formula; space group; case; method; 3rd-order/2nd-order force ratio in percent for thermal displacements with classical statistics; Γ_4ph as a percentage of Γ_total for heat-carrying phonons; percentage of κ_lat carried by phonon coherences
cobalt manganese titanium oxide (CoMn₂TiO₆); R3; calculated at 300 K; r2SCAN+U; 15; 5; 5
NaBa2IO6; Fm-3m; at 600 K; DFT-r2SCAN; 20; 37; 15